First-principles data

We ran r2SCAN+rVV10 on HCl-adsorbed a-InGaZnO4 (0.9 HCl/nm², initially bare surface) (1.16 nm² cell) (remark: from a provisional projection; one patch of a glass that a learned potential made) and found that its mean ICOHP of the intact back bonds to Ga, In before the modification (surface O bonded to 1 H of the added atoms) is -6.38 eV and its mean ICOHP of the intact back bonds to Ga, In after the modification (surface O bonded to 1 H of the added atoms) is -4.46 eV.